tetragonal Nb4N3, point defect O_N (site 1 of 2), 1 in 15
functional: DFT-PBE
DOS near EF (about ±0.4 eV): 0.401 states/eV per atom

AgInPt3O8 (space group R3m), neutral O vacancy (site 2 of 4), 26-atom cell
functional: HSE06@PBE
computed largest Eg near the Fermi energy: 1.385 eV
computed electronic gap between occupied and empty levels: 1.385 eV

In3GaSe2S2 (space group R3m), Cl substituting for Se (next to 3 In), 1 in 8
functional: DFT (LDA)
remark: doubtful: the moment doesn't fit the electron count, so bands are partly filled on this k-mesh
computed largest Eg near the Fermi energy: 0.275 eV
computed electronic gap between occupied and empty levels: 0.000 eV

Al1 As1 In2 Sb2 (11-20) (space group P3m1, no. 156), 4.4 Å film
functional: DFT-PBE
remark: doubtful: it includes the strain energy of another functional's geometry
surface energy γ: 0.33 J m-2